With GGA-PBEsol, we obtain for orthorhombic palladium monosilicide (-3.6% uniaxial strain parallel to [001]) a mean density of states in a window of roughly ±0.2 eV centred on EF of 0.248 states/eV per atom, a strain energy of 6.677 meV atom⁻¹ and a stress along the uniaxial loading direction (positive for tension) of -4.132 GPa.
With GGA-PBEsol, we obtain for orthorhombic ditungsten nitride in Pnnm (fixed Nb₂N cell) a mean density of states in a window of roughly ±0.2 eV centred on EF of 0.560 states/eV per atom, an intraband plasma frequency ωp (isotropic average) of 5.071 eV and an orientation-averaged ρλ product of 9.759 10⁻¹⁶ Ω m².
Calculations on tetragonal In₂ZnSc in P4/mmm with r2SCAN+rVV10 yield a mean density of states in a window of roughly ±0.2 eV centred on EF of 0.305 states/eV per atom and a mean Fermi velocity ⟨vF⟩ of 8.402 10⁵ m/s.
Calculations on orthorhombic Mo₂HfN₂ in Immm with r2SCAN+rVV10 yield a mean density of states in a window of roughly ±0.2 eV centred on EF of 0.434 states/eV per atom.
Calculations on tetragonal InLu₅ in P4/mmm with GGA-PBEsol yield a mean density of states in a window of roughly ±0.2 eV centred on EF of 1.065 states/eV per atom, a VRH shear modulus G of 34.12 GPa, an E_VRH of 84.30 GPa, a single-crystal elastic constant C11 of 94.85 GPa, a single-crystal elastic constant C12 of 18.76 GPa and a single-crystal elastic constant C13 of 43.01 GPa.
Calculations on tetragonal PtCaSi in P4/nmm with HSE yield a mean density of states in a window of roughly ±0.2 eV centred on EF of 0.412 states/eV per atom.
Calculations on monoclinic HgIn₄SeTe₂ in P2/m (pressurized to 4 GPa) with optPBE-vdW yield a mean density of states in a window of roughly ±0.2 eV centred on EF of 0.380 states/eV per atom.
Calculations on MoAu3 in Pmmn with GGA-PBEsol yield a mean density of states in a window of roughly ±0.2 eV centred on EF of 0.993 states/eV per atom, a degree of spin polarisation around EF of 50.26 %, a VRH shear modulus G of 59.87 GPa, an E_VRH of 163.4 GPa, a largest on-site spin moment of 0.707 μB and a νH of 0.365.
Calculations on tetragonal AgBa₂O₄ in I4/mmm with GGA-PBEsol (remark: doubtful: the average over energy may be far from the value at the Fermi level itself, and can even change the other way) yield a mean density of states in a window of roughly ±0.2 eV centred on EF of 0.193 states/eV per atom.
With r²SCAN, we obtain for hexagonal WGeSi in P6̄2m (fixed RuGeSi cell) (remark: doubtful) a mean density of states in a window of roughly ±0.2 eV centred on EF of 0.498 states/eV per atom.
Calculations on cubic PdOsSb in F4̄3m with r²SCAN yield a mean density of states in a window of roughly ±0.2 eV centred on EF of 0.501 states/eV per atom and a mean Fermi velocity ⟨vF⟩ of 6.684 10⁵ m/s.
Calculations on orthorhombic Pd₅Hf in Cmmm (fixed TiPd₅ cell) with DFT-LDA yield a mean density of states in a window of roughly ±0.2 eV centred on EF of 0.421 states/eV per atom.